Calculations on amorphous Co<sub>44</sub>Fe<sub>20</sub>Si<sub>19</sub>B<sub>17</sub> with r²SCAN (remark: a learned potential made the glass) yield a harmonic phonon specific heat at 100 K of 0.228 J g⁻¹ K⁻¹, a harmonic phonon specific heat at 150 K of 0.336 J g⁻¹ K⁻¹, a harmonic phonon specific heat at 200 K of 0.404 J g⁻¹ K⁻¹, a harmonic phonon specific heat at 250 K of 0.448 J g⁻¹ K⁻¹, a harmonic phonon specific heat at 300 K of 0.477 J g⁻¹ K⁻¹ and a harmonic phonon specific heat at 400 K of 0.511 J g⁻¹ K⁻¹.
Calculations on amorphous La<sub>2</sub>O<sub>3</sub>/ZrO<sub>2</sub>-doped SiO<sub>2</sub> (14.3 mol% La<sub>2</sub>O<sub>3</sub> and 6.9 mol% ZrO<sub>2</sub>) with r2SCAN+rVV10 (remark: a learned potential made the glass) yield a harmonic phonon specific heat at 100 K of 0.215 J g⁻¹ K⁻¹, a harmonic phonon specific heat at 150 K of 0.319 J g⁻¹ K⁻¹, a harmonic phonon specific heat at 200 K of 0.402 J g⁻¹ K⁻¹, a harmonic phonon specific heat at 250 K of 0.469 J g⁻¹ K⁻¹, a harmonic phonon specific heat at 300 K of 0.524 J g⁻¹ K⁻¹ and a harmonic phonon specific heat at 400 K of 0.605 J g⁻¹ K⁻¹.